At the PET-OMat-S (machine-learned potential) level, Sn5BiSb4 (space group I4/mmm, No. 139) shows a bulk modulus of 50 GPa.

At the AM05 level, a neutral Ru-on-Si antisite defect (11-fold site) in Ru2Ni5Ge2Si2 (space group P3m1, No. 156) (supercell size: 33 atoms, reference: pure elements) (remark: doubtful: it includes the strain energy of another functional's geometry) shows an E_form of 2.83 eV.

According to DFT (r2SCAN), Y6As2Sb3Bi (space group P-1, No. 2) has a DOS near EF (about ±0.4 eV) of 0.117 states/eV per atom.

According to DFT (r2SCAN), the (100) surface of AuSnSb2 (space group Cmmm) (11.8 Å film) has a surface energy σ of 0.26 J m-2.

At the DFT (PBEsol) level, Cu2Al2S3Te (space group C2, No. 5) shows a formation energy per atom of -0.66 eV atom⁻¹.

At the DFT (PBEsol) level, the (110) Co2Pt3Cu surface (space group P4/mmm, No. 123) (d_slab = 7.6 Å) shows a surface energy σ of 2.43 J m-2.

According to PET-OMat-S (machine-learned potential), In5N3P2 (space group R3m) has a formation energy per atom of 0.08 eV atom⁻¹.

At the DFT (r2SCAN) level, CaPtSb (space group Pnma, No. 62) shows a DOS near EF (about ±0.4 eV) of 0.381 states/eV per atom.

According to TASK, Y6SbTe3S2 (space group C2/m, No. 12) has a DOS near EF (about ±0.4 eV) of 0.362 states/eV per atom.

According to optB88-vdW, Cu3SbTe4 (space group I-42m, No. 121) has a DOS near EF (about ±0.4 eV) of 0.408 states/eV per atom.

At the r2SCAN+rVV10 level, Cl at the B position (site 1 of 3) in Ta3W3B4 (space group Cm, No. 8) (1 of 12 replaced) shows an energy of substitution of 5.59 eV.

At the hybrid DFT (HSE06) level, Ni5Pd3Cu4Sn4 (space group Pmmm) shows a DOS near EF (about ±0.4 eV) of 0.388 states/eV per atom and a formation energy referenced to the Pmmm phases of Pd2CuSn and Ni2CuSn of 23.91 meV/atom.

At the hybrid DFT (HSE06) level, Fe2Ni3 (space group C2/m) shows a calculated electronic band gap of 0.00 eV.

According to hybrid DFT (HSE06), As at the Al position in orthorhombic GdAlO3 (1 of 8 replaced) has a calculated occupied-unoccupied gap of 4.560 eV, a net spin magnetization integrated over the cell of 56 μB and a maximum local spin moment of 6.938 μB.

According to DFT (r2SCAN), Y4Sb2PBi (space group P4/mmm, No. 123) has a formation energy referenced to the Pm-3m phases of Y4Sb3Bi and Y4P3Bi of 47.96 meV/atom.

At the DFT (PBEsol) level, Cu6InGa (space group P-6m2, No. 187) shows a DOS near EF (about ±0.4 eV) of 0.312 states/eV per atom.

According to hybrid DFT (HSE06), a film, in (10-10) orientation, of Ca2YGa6 (approximately 13 Å in thickness, {11-20}-oriented with respect to the parent hexagonal axes) has a DOS near EF (about ±0.2 eV) of 0.398 states/eV per atom.

At the DFT-LDA level, Y2ScAs2 (space group P4/mbm, No. 127) shows a DOS near EF (about ±0.4 eV) of 0.775 states/eV per atom.

According to r2SCAN+D4, Ga4Se3S (space group Cm, No. 8) (remark: doubtful) has an electron band mass of 0.39 m0.

In experiments on BaSnO3 (Pm-3m), the band gap is 3.0 eV (cubic perovskite, indirect, approximate). At the hybrid DFT (HSE06) level, cubic BaSnO3 (space group Pm-3m) shows a calculated max. energy gap near EF of 2.608 eV and a calculated occupied-unoccupied gap of 2.608 eV.

According to DFT (PBEsol), Pb3STe2 (space group C2/m, No. 12) has a V/N of 30.6 Å³/atom.

According to r2SCAN+rVV10, a 2D slab of CaMnCl6 (space group C2, No. 5) (2 monolayers) (remark: doubtful) has a reciprocal of the direction-averaged inverse hole effective mass of 8.261 m0.

According to DFT (r2SCAN), the (101) Nb4AlB surface (space group P4/mcc, No. 124) (d_slab = 5.8 Å) has a surface energy σ of 2.63 J m-2.

At the DFT (PBEsol) level, IrCo5 (space group Cm, No. 8) shows a formation energy per atom of 0.02 eV atom⁻¹.

At the hybrid DFT (HSE06) level, Te at the As position in Ca4AsS2Cl (space group I4/mmm, No. 139) (1 of 4 replaced) shows a calculated max. energy gap near EF of 2.171 eV and a calculated occupied-unoccupied gap of 0.000 eV.

At the r2SCAN+D3(BJ) level, Cl at the Te position (site 2 of 2) in Pt2S2SeTe (space group P3m1, No. 156) (1 of 6 replaced) shows a lattice constant a of 3.694 Å, a c-axis length of 20.88 Å, a mean dopant–neighbour distance over the 3 closest atoms of 2.620 Å and a ΔV_atom/V_atom of -1.292 %.

At the PET-OMat-S (machine-learned potential) level, Hf2Ni2AlAs (space group I-42d, No. 122) shows a polycrystalline shear modulus in the Voigt-Reuss-Hill approximation of 82.76 GPa, a VRH Young's modulus of 207.4 GPa, an elastic constant C11 of 257.7 GPa, an elastic constant C12 of 82.72 GPa, an elastic constant C13 of 81.55 GPa and an elastic constant C33 of 252.4 GPa.

According to DFT (r2SCAN), a neutral Mg-on-Ni antisite defect in MgNi4Al8 (space group C2/m, No. 12) (supercell size: 26 atoms, reference: pure elements) has an E_form of 2.63 eV.

At the r2SCAN+rVV10 level, In12SeS3 (space group R-3m, No. 166) (remark: doubtful: it includes the strain energy of another functional's geometry) shows a formation energy per atom of -0.30 eV atom⁻¹.

According to DFT (r2SCAN), the (001) Rb4KF5 surface (space group I4/m, No. 87) (d_slab = 11.1 Å) has a valence band maximum below the vacuum level of 6.10 eV.

According to PET-OMat-S (machine-learned potential), MgHgZn6S4Se4 (space group Fmm2, No. 42) has a bulk modulus of 58 GPa.

According to DFT-LDA, the (11-20) CsBiSTe surface (space group R3m, No. 160) (d_slab = 13.0 Å) (remark: doubtful: it includes the strain energy of another functional's geometry) has a surface energy σ of 0.38 J m-2.